{"formula": "H-abstraction step of adsorbed Mo((CH₃)₃CN)2(N(CH₃)₂)2 on Mo(110) at an B areal density of 24.0 nm⁻², yielding Mo((CH₃)₃CN)2(CH₃NCH₂)(N(CH₃)₂)* and H*", "case": "surface cell area 1.75 nm²", "xc": "optB88-vdW//rev-vdW-DF2", "remark": "the same calculation in rev-vdW-DF2 missed its lab check on clean surfaces' barriers; the search may have missed a lower arrangement of the layer; the products may have a lower form, or attract", "reverse reaction barrier with respect to separately adsorbed products [eV]": 0.93}
{"formula": "clean, symmetrically dimerized (2×1) diamond(100) surface", "case": "C atom (in C5H7O2; bonded to H and 2 C, and to C of the surface) of reacted acetylacetone (enol) (split into C5H7O2 (on C) and H (on C)), at a coverage of 0.99/nm²", "xc": "r²SCAN on r²SCAN+rVV10 geometries", "remark": "other products may be lower", "ground-state partial charge on C from Bader analysis [e]": -0.03, "C Bader charge (core-hole state, incl. hole charge) [e]": -1.01, "adsorbate Bader electron gain in the core-hole state (overstates charge transfer)": 0.73}
{"formula": "aqueous reaction of HF with Hf(OH)₃-NH₂ (a model cluster for the oxidised surface of hafnium nitride) that breaks the Hf–N bond", "case": "1 M etchant, 3 more waters treated explicitly, bond from the metal to the incoming group forms first", "xc": "ωB97M-V/SMD//B3LYP-D4", "remark": "this method missed its lab check; the change with temperature is unreliable; the metal has fewer neighbors than in many solids, so may react far more easily than its film; the metal may hold too few waters; ωB97M-V's barriers on metals are below measured ones", "activation free energy at 80 °C (largest rise from the reactants or any earlier minimum) [kJ mol⁻¹]": 51.7, "lg(k/s⁻¹) per bond from Eyring theory at 80 °C and c(etchant) = 1 mol/L": 5.2}
{"formula": "α-cristobalite SiO2(101) with 4.9 single silanols per nm², after adding 2.5 HCl per nm²", "case": "one impact of a neutral 50 eV Ar atom, incident along the normal, on a line that passes 1.64 Å from O 0.3 Å below the top and 1.97 Å from H at the top, slab at 0 K, depths below the host's highest atom, negative above it", "xc": "r²SCAN molecular dynamics", "remark": "one trajectory, not a mean", "projectile depth at 437.8 fs [angstrom]": 3.82}
{"formula": "rhombohedral lanthanum aluminium oxide", "sg": "R-3c, No. 167", "case": "complex formed by a nitrogen atom occupying an oxygen lattice site and an aluminum monovacancy (N_O–V_Al), minimum-energy configuration at every charge state", "xc": "HSE06", "remark": "rough, as the host's stress is far from linear; not checked against measurements", "ΔEf (q = +2, EF = E_VBM) at a hydrostatic volume change ΔV/V0 = -1.5% [meV]": 138, "ΔEf (q = +2, EF = E_VBM) at a hydrostatic volume change ΔV/V0 = +1.5% [meV]": -160, "change in defect formation energy at +2% biaxial strain in the (001) plane for charge state +2, with the Fermi level at the VBM [meV]": -308, "change in defect formation energy at -1% strain under uniaxial stress along [100] for charge state +2, most favorable orientation, Fermi level at the VBM [meV]": 151, "change in defect formation energy at +1% strain under uniaxial stress along [100] for charge state +2, most favorable orientation, Fermi level at the VBM [meV]": -43}
{"formula": "gaseous Rh(CO)(CNMe)", "case": "name: carbonyl(methyl isocyanide)rhodium", "xc": "binary-encounter-Bethe (BEB) theory on G0W0 levels//ωB97X-D3(BJ)", "remark": "not checked against measurements", "total electron-impact ionization cross section at 8 eV [Å²]": 0.275, "total electron-impact ionization cross section at 10 eV [Å²]": 1.43, "total electron-impact ionization cross section at 12 eV [Å²]": 2.65, "total electron-impact ionization cross section at 15 eV [Å²]": 4.47, "total electron-impact ionization cross section at 20 eV [Å²]": 7.85, "total electron-impact ionization cross section at 30 eV [Å²]": 12.7}
{"formula": "amorphous In-Ga-Zn-O (In:Ga:Zn = 1:3:6)", "case": "Ga atom (with a share of the trapped electrons; neighbours O at 1.88, 1.90 and 1.90 Å; nearest metal Ga at 2.39 Å; 1.27 Å from the defect) at an O vacancy with one H 3.7 Å away (charge -1; as H on metal; the missing O was bonded to 1 Ga and 3 Zn; the metals nearest to the vacant site are Ga at 1.3 Å, Ga at 1.7 Å, Zn at 2.3 Å, Zn at 3.3 Å and Zn at 3.4 Å)", "xc": "HSE06 ΔSCF on r²SCAN geometries", "remark": "not checked against measurements; a learned potential made the glass; metals trap two of the electrons, and in HSE06 such forms are almost never as stable as charge +1; without the cell's charged background, about 0.2 eV higher per unit of positive charge", "Ga 2p core-level binding energy shift relative to the Ga average in the defect-free film [eV]": -0.50}
{"formula": "reaction SiHCl3* → SiHCl2* + Cl* on Si-terminated MnP-type RhSi(011) (axes b < a < c) precovered with 7.6 Cl per nm²", "case": "surface cell area 1.58 nm²", "xc": "harmonic transition-state theory on r²SCAN+rVV10//rev-vdW-DF2", "remark": "the same calculation in rev-vdW-DF2 missed its lab check on clean surfaces' barriers; the layer rearranges into a higher form than its reference, and a lower one may exist; may be too fast, as any rise to the separated fragments isn't counted", "log₁₀ of the forward rate constant kf (s⁻¹) at 200 °C": -11.1, "log₁₀ of the forward rate constant kf (s⁻¹) at 300 °C": -7.1, "log₁₀ of the forward rate constant kf (s⁻¹) at 400 °C": -4.3, "base-10 logarithm of the reaction probability per incident gas molecule at 300 °C, if not blocked by the layer": -20.5}
{"formula": "hydroxylated (1-102) surface of α-Al₂O₃ with OH coverages of 4.1 nm⁻² (terminal) and 4.1 nm⁻² (bridging)", "case": "surface O atom (bonded to 2 H and Al; accepting an H bond from O, donating an H bond to O; 0.1 Å above the adsorbate-free surface's top heavy atom) beside reacted HCl (split into Cl (on Al) and H (on O)), at a coverage of 0.82/nm²", "xc": "r²SCAN ΔSCF on r²SCAN+rVV10 geometries", "remark": "its lab check passed, but had no case like this; other products may be lower", "O 1s binding energy (referenced to the vacuum level of the adsorbate-free surface, calibrated to one measured line) [eV]": 539.00, "ΔEB(O 1s) relative to the substrate line [eV]": 3.18, "initial-state contribution to the O 1s core-level shift relative to the substrate peak [eV]": 1.96, "core-hole screening contribution to the O 1s BE shift relative to the substrate signal [eV]": 1.22}
{"formula": "initially bare α-MoO3(010), after replacing 7.0 O per nm² by S", "case": "reaction O(surface) + 1/2 S2(g) → S(surface) + 1/2 O2(g), 1.29 nm² surface cell", "xc": "rev-vdW-DF2//r²SCAN+rVV10", "remark": "not checked against measurements; the slab may be too thin", "average reaction energy from zero to this coverage [eV]": 1.51}
{"formula": "monoclinic hafnium(IV) oxide", "sg": "P2₁/c, No. 14", "case": "complex formed by a nitrogen atom occupying an oxygen lattice site and a nitrogen atom occupying an oxygen lattice site (N_O–N_O), minimum-energy configuration at every charge state", "xc": "HSE06", "remark": "not checked against measurements", "rate of change of the formation energy with equibiaxial tensile strain in (001), charge +4, Fermi level at the top of the valence band [meV/%]": -82, "slope of defect formation energy vs. tensile strain, uniaxial stress along [100], charge +4, Fermi level at the valence band edge [meV/%]": 53}
{"formula": "amorphous In-Ga-Zn oxide (In:Ga:Zn = 10:1:1)", "case": "In atom (neighbours O at 2.10, 2.18, 2.21, 2.25 and 2.43 Å; H at 1.83 Å; nearest metal Zn at 3.14 Å; 1.83 Å from the defect) at an O vacancy holding two H (charge 0; as two H on metals; the missing O was bonded to 2 Ga and 1 Zn; nearest metals Ga at 1.6 Å, Ga at 2.1 Å, Zn at 2.1 Å, Ga at 3.2 Å and In at 3.5 Å)", "xc": "HSE06 ΔSCF on r²SCAN geometries", "remark": "not checked against measurements; a learned potential made the glass; includes a lasting rearrangement of the glass", "In 3d core-level binding energy shift relative to the In average in the defect-free film [eV]": -0.28}
{"formula": "elemental ruthenium (Ru)", "sg": "P6₃/mmc, No. 194", "case": "ordered alloy with Os on 1 of 16 Ru sites, charge-neutral Ru₁₅Os cell with P-6m2 symmetry, under [0001] uniaxial tensile stress, remaining stresses zero", "xc": "r2SCAN", "true stress σ at a tensile strain of 10.4% [GPa]": 44.7, "true stress σ at a tensile strain of 10.9% [GPa]": 44.4, "true stress σ at a tensile strain of 12.5% [GPa]": 43.7, "true stress σ at a tensile strain of 15% [GPa]": 41.5}
{"formula": "SiBCN glass (H atomic fraction 8%, model stoichiometry Si₂₈B₂₄N₅₄C₈H₁₀)", "case": "reaction Si-N + CH3OH → Si-OCH3 + H-N of one molecule with one Si-N bond, a single typical 1.79 Å bond between the attacked Si (bound to 4 N) and the leaving N (bound to 3 Si, angles to the bond 114° and 132°)", "xc": "r²SCAN on r²SCAN+rVV10 geometries", "remark": "the same calculation in r2SCAN+rVV10 missed its lab check on reaction energies; the glass is a bond-switching model; other bonds change too; this glass's gap and easiest reactions may be those of defects; the attacked bond doesn't fully break", "overall reaction energy from the free gas molecule and guest-free glass to the product (negative if downhill) [eV]": 2.16}
{"formula": "InAlP₂ (P-4m2) with 6.25% of the P sites occupied by Si (1.4×10²¹ cm⁻³)", "case": "ordered alloy phase, periodic dopants in the neutral charge state, lattice vectors of the r2SCAN-relaxed undoped host", "xc": "r2SCAN", "remark": "not checked against measurements", "⟨Δa/a⟩ expected on full cell relaxation [%]": 0.236, "strain along the c axis if the cell were allowed to relax [%]": 0.660, "relative change in lattice parameter perpendicular to c at zero stress [%]": 0.024, "linear lattice strain per unit dopant concentration [Å3]": 1.73, "theoretical energy gap change attributable purely to doping-induced lattice strain [eV]": -0.010}
{"formula": "SiH₂I₂* → SiHI₂* + H* elementary reaction on Si-terminated IrSi ((011) facet, axes b < a < c) with an I precoverage of 8.3 per nm²", "case": "surface cell area 1.57 nm²", "xc": "r²SCAN+rVV10//rev-vdW-DF2", "remark": "not checked against measurements; the layer rearranges into a higher form than its reference, and a lower one may exist; an adsorbed state may be short-lived", "reaction energy for separately adsorbed reactants and products [eV]": 0.83}